Computed values

- PdRu₃Y₄ in P4/mmm, tetragonal: r2SCAN+SOC volume 19.9 Å³/atom
- LuCoZn in Imma, on the lattice of ScCoZn: MGGAC density of states within about 0.2 eV of the Fermi level 0.519 states/eV per atom
- CrF₆Sb in R-3, rhombohedral, shear strain of +1.5% between the [1-100] and [0001] directions: HSE06 (remark: without LO-TO splitting) highest zone-center phonon 596 cm-1
- Ag₂InZn in I-4m2, tetragonal: PBEsol volume 17.3 Å³/atom
- AgAl₃As₂Te₂ in P-4m2, tetragonal, +1.6% biaxial (100) strain at constant perpendicular cell length: PBEsol computed band gap 0.62 eV
- NaRhSe₂ in P-3m1, trigonal: MS2 volume 20.4 Å³/atom
- barium thiosilicate (Ba₂SiS₄) in P2₁/m, monoclinic: r2SCAN volume 27.3 Å³/atom
- WGe5C6 in C222: PBEsol bulk modulus 178 GPa
- Au₂InY₃ in P4/mmm, tetragonal: WC volume 23.2 Å³/atom
- BeTe₄Zn₃ in P-43m, cubic, under biaxial strain of -1.5% in the (001) plane: r2SCAN static dielectric constant 9.9
- Rb2LiYF6 in Fm-3m: HSE06 computed band gap 9.23 eV
- Ag₂In in Immm, orthorhombic: PBEsol (remark: doubtful) mean Fermi velocity 11.94 10⁵ m/s
- CuIrMg₄ in I422, tetragonal: PBEsol volume 17.9 Å³/atom
- WAl2Cu in P4/mmm: SG4 density of states within about 0.2 eV of the Fermi level 0.487 states/eV per atom
- Y4RuCo in I422: HSE03 density of states within about 0.4 eV of the Fermi level 0.851 states/eV per atom
- AlK₃P₂ in Ibam, orthorhombic: r2SCAN lattice constant a 7.679 Å, lattice constant b 14.11 Å, lattice constant c 6.406 Å, density 1.974 g/cm³, mean distance to the nearest neighbour 2.816 Å, shortest distance from K to its first shell of neighbours 3.183 Å
- Cd₄S₅Te₂Zn₃ in R3m, rhombohedral, at a pressure of 4.5 GPa: r2SCAN volume 23.6 Å³/atom
- Cd₃P₃S₂Sc₃Se in Cm, monoclinic: PBEsol volume 25.4 Å³/atom
- Ru₃V₂Zn in P4/mmm, tetragonal: PBEsol lowest optical phonon at the zone centre (negative if imaginary) 118.5 cm⁻¹
- LiPSr in P4/nmm, tetragonal: PET-MAD-S 1.6 (machine-learned potential) volume 21.8 Å³/atom
- CaClNSr in P-6m2, hexagonal: PBEsol static dielectric constant 14.6
- Ag₂BaLaZn₂ in P-3m1, trigonal: r2SCAN computed band gap 0.00 eV
- ZrAuGa2 in P4/mmm: r2SCAN formation energy -0.56 eV/atom
- zinc-blende InP in F-43m, +0.8% uniaxial strain along [110]: r2SCAN density 4.682 g/cm³, mean distance to the nearest neighbour 2.558 Å, shortest distance from In to its first shell of neighbours 2.558 Å, longest distance from In to its first shell of neighbours 2.563 Å, mean transverse strain -0.221 % [lab value: unstrained InP (zincblende, F-43m): density 4.8 g/cm³]
- BrGaS in Pmn2₁, orthorhombic: HSE06+D3 computed band gap 3.40 eV
- MgOF in C2/m: r2SCAN mean distance from the Mg site to its 8 nearest neighbours 2.217 Å
- CsCu4P3 in R-3m: HSE06 (remark: without LO-TO splitting) highest zone-center phonon 319 cm-1
- Br₃Hg₂I in Cm, monoclinic, at a pressure of 0.5 GPa: r2SCAN+rVV10 volume 32.5 Å³/atom
- Al₃BN₂P₂ in P-4m2, tetragonal: HSE06 (remark: doubtful: it includes the strain energy of another functional's geometry) formation energy -0.84 eV/atom
- CoNb₂Rh₅ in I4/mmm, tetragonal: PET-OMat-S (machine-learned potential) formation energy -0.44 eV/atom
- GaInS₂ in R3m, rhombohedral, under uniaxial strain of +0.5% in the [0001] direction: LDA energy relative to the unstrained cell 0.073 meV/atom, uniaxial stress, positive in tension 0.167 GPa
- N₂Ti₃ in R-3c, rhombohedral: PBEsol+DMFT largest lasting moment of a d shell in the paramagnet 0.073 μB, largest instantaneous moment of a d shell 1.520 μB, mass enhancement of the quasiparticles 1.171